{"compound": "polar orthorhombic (Pca21) ZrO2 with Zn on 3.12% of the cation sites and Mo on 3.12% of the cation sites", "system": "stress-free, one quasi-random Zr30ZnMoO64 cell, uniform polarization reversal with the polar and spacer layers swapping roles", "method": "r²SCAN+rVV10", "remark": "not checked against measurements; the band's highest image may be no saddle; another path to the same state is lower", "switching barrier Eb [meV per formula unit]": 89.4}
{"compound": "Cl on O's site in amorphous In-Ga oxide (In:Ga = 2:1)", "system": "at an O site originally bonded to Ga at 1.87 Å, Ga at 1.89 Å, In at 2.41 Å, In at 2.47 Å", "method": "DD-PBE0", "remark": "a learned potential made the glass; not checked against measurements; one site in one model; includes a lasting rearrangement of the glass", "O-vacancy filling reaction energy vs. ½Cl2 (q_empty = 0, q_filled = +1, EF at CBM, favorable below zero) [eV]": -1.89, "O-vacancy filling reaction energy vs. ½Cl2 (q_empty = +2, q_filled = +1, EF at CBM, favorable below zero) [eV]": -1.98}
{"compound": "orthorhombic TiSi", "space_group": "Pnma", "system": "vacancy-mediated magnesium diffusion, on Si's site, paired with a vacancy of Si, axes b < c < a, rich limits set by the pure elements or spontaneous vacancies, ignoring other compounds", "method": "optB86b-vdW on r²SCAN geometries", "remark": "the same calculation in r2SCAN missed its lab check; an upper bound; diffusion in real samples may be far faster", "Ti-rich activation energy for diffusion via equilibrium vacancies [eV]": 3.99, "Si-rich activation energy for diffusion via equilibrium vacancies [eV]": 5.54}
{"compound": "the reaction Zr(N(CH3)2)3Cp(g) + Si2Cl6(g) + 4 H2(g) → ZrSi2(s) + 3 CH3NCH2(g) + 5/2 C2H4(g) + 6 HCl(g)", "method": "optB88-vdW//rev-vdW-DF2", "remark": "this method missed its lab check, putting depositions too far uphill", "electronic reaction energy ΔEr [eV]": 8.90, "free energy of reaction, ΔGr, at 200 °C and a partial pressure of 1 bar for each gas [eV]": 4.45, "free energy of reaction, ΔGr, at 300 °C and a partial pressure of 1 bar for each gas [eV]": 3.57, "free energy of reaction, ΔGr, at 400 °C and a partial pressure of 1 bar for each gas [eV]": 2.70}
{"compound": "Ga vacancy near the interface of Si3N4 on the polar faces of Al0.25Ga0.75N", "system": "0.7 Å into the Al0.25Ga0.75N from interface 1, the metal face, (0001), of Al0.25Ga0.75N against Si3N4, at a site bonded to 4 N", "method": "TASK", "remark": "one site in one model; a metastable level in HSE06; the same calculation in HSE06 missed its lab check", "thermodynamic charge transition level ε(0/-1) referenced to the Al0.25Ga0.75N valence band maximum [eV]": 1.13}
{"compound": "hydroxylated monoclinic HfO2(-111), with 2.3 terminal OH and 2.3 bridging OH per nm²", "system": "band of the bend of OH bonded to two Hf (the higher in wavenumber of 2 such; one mode per cell) at the reacting site before the step O-MoF5* + H2O → O-MoF4(OH)* + HF (earlier: MoF6 binds at O-H and loses F as HF), 1.3 nm² cell", "method": "rev-vdW-DF2", "remark": "not checked against measurements; other bonds also changed, which the equation doesn't show", "surface-normal component of the infrared intensity per cell [km/mol]": 8.9}
{"compound": "Cl-covered Ge(001)-2×1", "system": "reaction P(SiH3)3(g) + Cl* → P(SiH3)2* + SiH3Cl(g) (exchange with a surface group; the two bonds swap partners) at a surface Ge atom, 2.56 nm² cell", "method": "transition-state theory on rev-vdW-DF2//r²SCAN+rVV10", "remark": "not checked against measurements", "log₁₀ of the rate of crossing the barrier from the gas, per free site, in s⁻¹, at p = 1 Torr and T = 300 °C": -5.2, "log₁₀ of the rate of crossing the barrier from the gas, per free site, in s⁻¹, at p = 1 Torr and T = 400 °C": -4.6, "log₁₀ of the rate of crossing the barrier from the gas, per free site, in s⁻¹, at p = 1 Torr and T = 500 °C": -4.2, "log10 of the rate constant in s⁻¹ from the adsorbed state at 300 °C": 4.8, "log10 of the rate constant in s⁻¹ from the adsorbed state at 400 °C": 5.7, "log10 of the rate constant in s⁻¹ from the adsorbed state at 500 °C": 6.3}
{"compound": "adsorbate-free Rh (111) facet", "system": "surface Rh atom (bonded to 9 Rh, and to C of the adsorbate; 0.1 Å above the adsorbate-free surface's top heavy atom; one of 2 alike) beside intact adsorbed Pt(MeCp)Me3, coverage 1.01 per nm²", "method": "r²SCAN+rVV10", "remark": "partly dissociated, with a bond stretched by over 18%", "shortest Rh–Rh bond [Å]": 2.66, "longest Rh–Rh bond [Å]": 2.75, "interatomic distance of the Rh-C bond (substrate to adsorbate) [Å]": 2.13}
{"compound": "tetragonal Ti2N", "space_group": "P42/mnm", "system": "gallium in an interstitial position (Ga_{i})", "method": "RPBE on r²SCAN geometries", "remark": "not checked against measurements", "solution energy of Ga relative to bulk Ga [eV]": 3.87}
{"compound": "C2H5 adsorbed on Ru(0001) with a precoverage of 2.9 PF3 nm⁻²", "system": "1.02 nm² cell", "method": "optB88-vdW//rev-vdW-DF2", "remark": "the same calculation in rev-vdW-DF2 missed its lab check on clean surfaces", "ΔEf [CH4(g)/H2(g) reference] [eV]": 0.74, "adsorption energy penalty vs. the clean surface (positive = weaker binding) [eV]": -0.09}
{"compound": "GeS2 in the amorphous state", "system": "one N2 molecule, at one cell's bottleneck, centred 2.45 Å from the nearest atom of the undisturbed glass, closest contact N to S 3.10 Å", "method": "r²SCAN+rVV10", "remark": "a learned potential made the glass; the top is approximate, as no saddle converged", "diffusion jump length λ [Å]": 6.3, "largest net host-atom displacement for the hop across the barrier [Å]": 0.4, "ETS − E(shallower site) for that single hop at coarser settings [eV]": 0.45, "Em of that single hop from its lower-energy site (coarser settings) [eV]": 0.59}
{"compound": "oxygen-vacancy–nitrogen complex near the interface of an amorphous ZrO2 film on amorphous Al2O3", "system": "0.1 Å into the amorphous Al2O3 from interface 1", "method": "TASK", "remark": "one site in one model; the glass itself may hold the carrier; the passivant doesn't stay bonded at the defect; includes a wider rearrangement of the stack; an unsure charge correction; its depth differs with its charge; the same calculation in HSE06 missed its lab check", "Fermi level above the amorphous ZrO2 VBM at which charge states +5 and +2 have equal formation energy [eV]": 0.20}
{"compound": "the reactant complex of the gas-phase protolysis IrF6 + CH3SH → Ir(CH3S)F5 + HF", "system": "quartet", "method": "r²SCAN-D4//ωB97X-D3(BJ)", "remark": "not checked against measurements; strong spin-orbit coupling is left out", "H(298 K) − ΣH(free reactants, 298 K) [kJ/mol]": -39.0}
{"compound": "4H-SiC(0001), with one OH on each top Si atom", "system": "band of the Si-O stretch of OH bonded to Hf and Si (2 modes per cell) at the reacting site after the step O-H* + HfCl4 → O-HfCl3* + HCl, 1.0 nm² cell", "method": "DFT-PBEsol", "remark": "an idealized termination; the product may have lower forms", "mean internuclear distance r of the bonds taking part in the stretch [Å]": 1.705}
{"compound": "beta-Ga2O3", "system": "indium–magnesium defect pair (InGa–MgGa), charge +1, spin 1, on the Ga site with 6 O at a mean 2.00 Å and the Ga site with 6 O at a mean 2.00 Å, about C1 symmetry, nucleus: Mg with 6 O at 1.96 to 2.15 Å, part of the defect, 2.15 Å from the atom with the most spin", "method": "DFT-HSE06", "²⁵Mg quadrupolar coupling constant CQ [MHz]": -10.0, "electric field gradient asymmetry parameter": 0.65, "site spin magnetisation (Voronoi-cell integration) [electrons]": -0.007, "l = 0 projected spin population in the atom's PAW sphere [electrons]": -0.002, "p-orbital spin population in the atom's PAW sphere [electrons]": -0.002, "d-orbital spin population in the atom's PAW sphere [electrons]": -0.001}
{"compound": "bare (111)-oriented Cu", "system": "band of the wag of CH2 bonded to C and S (mixed with the rock of CH3 bonded to C; one mode per cell) at the reacting site after the step EtSH → SEt* + H* (EtSH dissociates at a bond to H), 0.9 nm² cell", "method": "r²SCAN+rVV10", "remark": "not checked against measurements; the product may have lower forms", "surface-normal component of the infrared intensity per cell [km/mol]": 11}
{"compound": "GaP", "system": "nitrogen–vacancy defect pair (NP–VP), charge 0, spin 1/2, about C1 symmetry, nucleus: Ga with 1 N at 2.03 Å and 3 P at 2.38 to 2.40 Å, 3.39 Å from the atom with the most spin", "method": "r²SCAN on HSE06 geometries", "remark": "this charge is never the stable one; the isotropic part lacks core polarization; in a test radical the isotropic part was over 25% off the all-electron value", "⁶⁹Ga isotropic hyperfine coupling [MHz]": 95.4, "dipolar hyperfine coupling T(⁶⁹Ga) (A∥ = A_iso + 2T) [MHz]": 4.88}
{"compound": "H-covered InP(001)-2×2", "system": "reaction In(CH3)3(g) + H* → In(CH3)2* + CH4(g) (exchange with a surface group; the molecule's C atom bonds to the surface group's H atom, and the rest of the molecule stays on the surface) at a surface P atom, one H on each dimer, 1.39 nm² cell", "method": "HSE06-D3(BJ)//r²SCAN+rVV10", "remark": "not checked against measurements", "surface reaction barrier from the adsorbed reactant, E_act [eV]": 0.90, "apparent activation energy (TS relative to the separated reactants) [eV]": -0.27, "reverse activation energy from the adsorbed products [eV]": 1.80}
{"compound": "(101)-oriented α-cristobalite SiO2 with a single-silanol surface concentration of 4.9 × 10¹⁴ cm⁻²", "system": "O atom (in C2H6ClO3Si; bonded to 2 O) of the adsorbed product of the step O-SiMe2Cl* + O3 → O-SiMeCl(OOOMe)* (earlier: SiMe2Cl2 binds at O-H and loses Cl as HCl), coverage 0.61 per nm²", "method": "PBEsol ΔSCF on r²SCAN+rVV10 geometries", "remark": "its lab check passed, but had no case like this; the product may have lower forms; less sure, as electrons probably drifted into a level that the hole pulls down", "BE(O 1s) relative to E_vac of the surface prior to adsorption (single-line experimental calibration) [eV]": 540.92, "O 1s chemical shift referenced to the substrate's own O 1s line [eV]": 2.98}
{"compound": "amorphous ternary oxide containing indium and gallium in a mole ratio of 1 to 1", "system": "O atom (neighbours Ga at 1.83 Å (which has 3 O), Ga at 1.86 Å (4 O), In at 2.31 Å (6 O); 2.58 Å from the defect) at an O vacancy holding one H (charge -1; as H on metal; the missing O was bonded to 1 In and 2 Ga; nearest metals Ga at 1.7 Å, In at 2.0 Å, Ga at 3.0 Å, Ga at 3.5 Å and Ga at 3.5 Å)", "method": "LAK on r²SCAN geometries", "remark": "such values missed their lab check; a learned potential made the glass; it may ionize in a larger cell; metals trap two of the electrons, and in HSE06 such forms are almost never as stable as charge +1; includes a lasting rearrangement of the glass", "¹⁷O NMR quadrupolar coupling parameter C_Q [MHz]": 4.68, "quadrupolar asymmetry parameter ηQ": 0.39}
{"compound": "amorphous ternary oxide containing indium and zinc in a mole ratio of 1 to 5", "system": "O atom (bonded to 1 In and 3 Zn; 3.04 Å from the defect) at interstitial H (charge -1; as a hydroxyl; nearest metals Zn at 2.4 Å, Zn at 2.4 Å, Zn at 2.5 Å, Zn at 2.6 Å and Zn at 2.6 Å)", "method": "LAK on r²SCAN geometries", "remark": "such values missed their lab check; a learned potential made the glass; it may ionize in a larger cell; metals trap two of the electrons, and in HSE06 such forms are almost never as stable as charge +1; includes a lasting rearrangement of the glass", "¹⁷O NMR quadrupolar coupling parameter C_Q [MHz]": 2.05}
{"compound": "TS of the gas-phase oxygen-atom transfer Pt(PF3)3 + N2O → PtO(PF3)3 + N2", "system": "triplet path, step 1 of 2", "method": "ωB97X-D3(BJ)", "absolute value of the imaginary frequency [cm^-1]": 680, "r_Pt–N (extra reactant–reactant bond) [Å]": 3.37, "Pt-N MBO (additional reactant–reactant bond)": 0.13, "net Hirshfeld charge on the first reactant moiety [e]": 0.18, "α minus β electron population on the first reactant's atoms": 1.59}
{"compound": "cubic Ni", "space_group": "Fm-3m", "system": "free-standing (111) slab, 0.8 nm thick,, 4 atomic layers", "method": "DFT-PBEsol", "max. site magnetic moment [Bohr magnetons]": 0.67, "minimum atomic magnetic moment m_min (negative when opposite to the largest moment) [Bohr magnetons]": 0.66, "net magnetic moment per 4-atom cell (sum of atomic moments) [Bohr magnetons]": 2.66}
{"compound": "amorphous ternary oxide containing gallium and zinc in a mole ratio of 1 to 1", "system": "Ga atom (bonded to 4 O; 3.17 Å from the defect) at an O vacancy holding one H (charge +1; as H on metal; the missing O was bonded to 1 Ga and 3 Zn; nearest metals Ga at 1.9 Å, Zn at 2.1 Å, Zn at 2.7 Å, Ga at 2.8 Å and Zn at 3.1 Å)", "method": "DFT-r2SCAN", "remark": "such values missed their lab check; a learned potential made the glass; the sign means little, as η is near 1", "⁷¹Ga C_Q [MHz]": 14.1, "quadrupolar asymmetry parameter ηQ": 0.98}
{"compound": "an O vacancy with 2 N in place of 2 O beside it near the interface of amorphous SiO2 on amorphous InGaZnO4 (model 2)", "system": "6.6 Å into the amorphous InGaZnO4 from interface 1", "method": "TASK", "remark": "one site in one model; a metastable level in HSE06; the glass itself may hold the carrier; involves a charge at which two N have bonded as N2 or its anion; includes a wider rearrangement of the stack; an unsure charge correction; the same calculation in HSE06 missed its lab check", "Fermi level above the amorphous InGaZnO4 VBM at which charge states +4 and +3 have equal formation energy [eV]": 1.85}
{"compound": "SiH2(NHtBu)2 adsorbed on chlorinated rutile TiO2(110), with 2.6 terminal Cl and 2.6 bridging Cl per nm²", "system": "coverage 0.44 per nm², intact", "method": "ωB97M-V//r²SCAN+rVV10", "remark": "not checked against measurements; depends on the slab's thickness; at best metastable, as a reacted form is lower in r2SCAN+rVV10; a bond of the surface opens", "Ead (negative values indicate attraction to the surface) [eV]": -1.46}
{"compound": "the aqueous cleavage of the Si-O bond of SiF3-OSi(OH)3 (a cluster model of SiO2) by H3PO4", "system": "6 further explicit waters, etchant at 1 mol/L, associative path", "method": "ωB97M-V/C-PCM//B3LYP-D4", "remark": "this method missed its lab check", "free energy of the pre-reaction complex with respect to the isolated reactants at 25 °C [kJ/mol]": 24.2, "Gibbs free energy at 25 °C of adduct intermediate Int1 referenced to the infinitely separated reactants [kJ/mol]": 25.8, "ΔG‡(TS2) with respect to the separated reactants for Si–O bond formation at 25 °C [kJ/mol]": 44.3, "ΔG of the second intermediate vs. separated reactants (adduct, 25 °C) [kJ/mol]": 22.2, "free energy of the H-transfer transition state TS3 relative to the isolated reactants at 25 °C [kJ/mol]": 48.8, "Int3 adduct free energy vs. free reactants (25 °C) [kJ/mol]": 31.6}
{"compound": "InAlP2 (space group P-4m2) in which C replaces 6.25% of the Al atoms (6.8×10²⁰ cm⁻³)", "system": "ordered alloy, periodic array of neutral dopants, at the undoped r2SCAN lattice, site symmetry m, no spin-orbit coupling", "method": "LAK on r²SCAN geometries", "remark": "not checked against measurements; another form is close in energy, and other methods may prefer it", "shift of the valence band maximum on doping, referenced to the host atomic cores [eV]": 0.074, "Bloch spectral weight of the VB edge [%]": 77, "C share of the VB edge [%]": 0.6, "exchange splitting of the valence band maximum (minority minus majority spin) [eV]": 0.028, "change in CBM energy due to doping, with the host atom cores as reference [eV]": 0.075, "spectral weight retained by the conduction band edge [%]": 78}
{"compound": "the reaction Ir(CH2CHCH2)3* + O* → Ir(CH2CHCH2)2(CH2CHCH)* + OH* on Ir(100)", "method": "r²SCAN+rVV10//rev-vdW-DF2", "remark": "the same calculation in rev-vdW-DF2 missed its lab check; a lower path, on which other bonds change too, may exist", "transition-state energy relative to the separately adsorbed reactants [eV]": 0.27}
{"compound": "gas-phase ligand exchange Rh(MeCp)(chd) + Al(CH3)3 → Rh(CH3)(chd) + Al(MeCp)(CH3)2", "system": "chd: 1,3-cyclohexadiene", "method": "PW6B95-D3(BJ)//ωB97X-D3(BJ)", "remark": "not checked against measurements", "ΔH of reaction at 298 K [kJ/mol]": 176.6}
{"compound": "amorphous InGaZnO4 with 6.9 OH per nm²", "system": "band of the skeletal bend at Al bonded to C and three O (the lower in wavenumber of 2 such; 2 modes per cell) at the reacting site before the step O-AlMe(OiPr)* + H2O → O-Al(OH)(OiPr)* + CH4 (earlier: AlMe2(OiPr) monomer binds at O-H and loses Me as CH4), 1.2 nm² cell", "method": "DFT-PBEsol", "remark": "not checked against measurements; one small patch, and a learned potential made the glass; rough, from few k-points", "infrared band strength per cell, summed over the two in-plane axes [km/mol]": 48}
{"compound": "orthorhombic Si2N2O", "space_group": "Cmc21", "system": "nitrogen–nitrogen defect pair (NO–NO), charge -1, spin 1/2, about Cs symmetry, nucleus: Si with 4 N at 1.70 to 1.73 Å, 1.7 Å from the atom with the most spin, mean of 2 alike", "method": "r²SCAN on HSE06 geometries", "remark": "this charge is never the stable one", "site spin magnetisation (Voronoi-cell integration) [electrons]": -0.002}